Computed values

Q: What does HSE06 hybrid DFT give for the (100) surface of CaTiSiO5 in C2/c (ending in O over O and CaTiSiO, from the bulk band edges)?
A: The electron affinity is 3.47 eV.

Q: What does r2SCAN meta-GGA give for a (11-20)-oriented IrSr3O6 surface in R-3 (top layer SrO (out of SrO2), then SrO2, 2 O, 2 Ir, 2 O, SrO2, SrO2 and 2 Sr, from the bulk band edges)?
A: The electron affinity is 3.31 eV.

Task: estimate the r2SCAN meta-GGA result for the (0001) surface plane of MoN2 (molybdenum dinitride) in P6_3/mmc (top layer N, then Mo, from the bulk band edges).
Answer: electron affinity 5.48 eV

Task: estimate the r2SCAN meta-GGA result for a (110)-oriented AlCuGeSe4 surface in I-4 (top layer half a layer of AlSe2, then Se, from the bulk band edges).
Answer: electron affinity 4.55 eV

Task: estimate the r²SCAN+U result for a (10-10)-oriented VSrBaF6 surface in P-31c (top layer Sr (out of SrVF2), then 2 F, VF2 (out of SrVF2) and 2 F, from the bulk band edges).
Answer: electron affinity 0.12 eV

Q: What does r2SCAN meta-GGA give for a (001)-oriented Ru7Ba2O18 surface in P-1 (top layer O, then Ru, from the bulk band edges)?
A: The electron affinity is 5.23 eV.

Q: What does r2SCAN meta-GGA give for the (001) surface of YVO4 in Cmcm (ending in half a plane of Y over O, from the bulk band edges)?
A: The electron affinity is 2.50 eV.

Task: estimate the r2SCAN meta-GGA result for the (101) surface of DyPS4 in I41/acd (ending in 3 S over Dy2S2, from the bulk band edges) (remark: 4f levels left out).
Answer: electron affinity 3.69 eV

Q: What does r²SCAN+rVV10 give for a (130)-oriented ScCuBaTe3 surface in Cmcm (top layer Cu, then Ba, from the bulk band edges)?
A: The electron affinity is 3.45 eV.

Q: What does HSE06 hybrid DFT give for a (010)-oriented IrInSr2O6 surface in P2_1/c (top layer O, then O and SrO, from the bulk band edges)?
A: The electron affinity is 4.57 eV.

Q: What does HSE06 hybrid DFT give for the (11-20) surface of Ca2CuZn2P3 in P63/mmc (ending in Ca2CuZn2P3 over Ca2CuZn2P3, from the bulk band edges)?
A: The electron affinity is 2.89 eV.

Task: estimate the r2SCAN meta-GGA result for a (110)-oriented SnTiO4 surface in Cmmm (top layer O, then Sn, from the bulk band edges).
Answer: electron affinity 6.20 eV

Q: What does HSE06 hybrid DFT give for the (001) surface of C20H12Cd3N14S6 in P-1 (ending in S (out of NS) over 2 H (out of H2N), C, 2 C, N (out of H2N), CN, H, N (out of NS) and Cd, from the bulk band edges)?
A: The electron affinity is 3.71 eV.

Task: estimate the HSE06 hybrid DFT result for a (0001)-oriented Nb2Ba4O9 surface in P6_3/m (top layer half a layer of Ba, then 3 O, from the bulk band edges).
Answer: electron affinity -1.00 eV

Task: estimate the HSE06 hybrid DFT result for the (01-12) surface of CuTi2(PO4)3 in R-3c (ending in half a plane of Cu over O, from the bulk band edges).
Answer: electron affinity 5.05 eV

Task: estimate the HSE06 hybrid DFT result for a (001)-oriented C5H4N2O5Pb surface in P2_1/c (top layer H (out of CHON), then CON (out of CHON), C3O, CO2N, H, PbH2O, PbH2O, H, CO2N, C3O, CHON, CHON and C3O, from the bulk band edges).
Answer: electron affinity 3.02 eV

Task: estimate the r2SCAN meta-GGA result for a (110)-oriented Na3SbO3 surface in I-43m (top layer Na, then O and Sb, from the bulk band edges).
Answer: electron affinity 1.02 eV

Task: estimate the HSE06 hybrid DFT result for the (10-11) surface of In3AlO6 in R-3 (ending in half a plane of In over O and O, from the bulk band edges).
Answer: electron affinity 3.60 eV

Task: estimate the r2SCAN meta-GGA result for the (011) surface of Ba3Al2N4 in Pnna (ending in half a plane of N over half a plane of Al, half a plane of N and Ba, from the bulk band edges).
Answer: electron affinity 0.29 eV

Q: What does r²SCAN+rVV10 give for a (100)-oriented C10H4O4Pb surface in P-1 (top layer PbO (out of PbCO3), then half a layer of H, C, O, CO2 (out of PbCO3) and 2 C, from the bulk band edges)?
A: The electron affinity is 2.94 eV.

Task: estimate the HSE06 hybrid DFT result for the (10-1) surface of Ba2BiO4 in P1 (ending in half a plane of BiO2 over Ba, from the bulk band edges).
Answer: electron affinity 2.66 eV

Q: What does HSE06 hybrid DFT give for a (212)-oriented CaB3O3(OH)5·H2O surface in P-1 (top layer H, then OH (out of BO3H3), CaOH2 (out of CaBO3H2), half a layer of O, H, half a layer of O, BO2 (out of CaBO3H2), BO, BO3H3, 2 H, BO2H2 (out of BO3H3), BO, CaBO3H2, 2 O and H, from the bulk band edges)?
A: The electron affinity is -0.52 eV.

Task: estimate the HSE06 hybrid DFT result for a (110)-oriented SrBa2BN3 surface in P4/mmm (top layer SrBa2BN3, then SrBa2BN3, from the bulk band edges).
Answer: electron affinity 0.85 eV

Q: What does HSE06 hybrid DFT give for a (001)-oriented NbS8P2 surface in Cmce (top layer S, then 2 S, from the bulk band edges)?
A: The electron affinity is 3.73 eV.

Q: What does HSE06 hybrid DFT give for a (010)-oriented ZnCu2GeSe2S2 surface in Fmm2 (top layer Cu2Se2, then ZnGeS2, from the bulk band edges)?
A: The electron affinity is 4.72 eV.

Task: estimate the r2SCAN meta-GGA result for a (10-10)-oriented ZnMg2O3 surface in P-3m1 (top layer O (out of MgO), then Mg (out of MgO) and ZnO, from the bulk band edges).
Answer: electron affinity 4.08 eV

Q: What does HSE06 hybrid DFT give for a (010)-oriented Zn3Se2S surface in Cc (top layer Zn2Se2, then Zn2SeS, from the bulk band edges)?
A: The electron affinity is 3.70 eV.

Q: What does HSE06 hybrid DFT give for a (100)-oriented In2BiTe4 surface in P4/nnc (top layer Te, then Te and BiIn2, from the bulk band edges)?
A: The electron affinity is 4.34 eV.

Q: What does r2SCAN meta-GGA give for a (110)-oriented Ti3SrBa2O9 surface in Cmm2 (top layer half a layer of SrO, then TiO2, from the bulk band edges)?
A: The electron affinity is 3.31 eV.

Q: What does r²SCAN+U give for a (001)-oriented orthorhombic perovskite calcium manganate surface (top layer 2 O, then O, from the bulk band edges)?
A: The electron affinity is 5.08 eV.

Q: What does r²SCAN+rVV10 give for a (20-1)-oriented ZrAg2Te3 surface in C2/m (top layer Te, then Te and Zr, from the bulk band edges)?
A: The electron affinity is 4.53 eV.

Q: What does r2SCAN meta-GGA give for the (11-1) surface of M-YTaO4 in C2/c (ending in O over Y, from the bulk band edges)?
A: The electron affinity is 1.08 eV.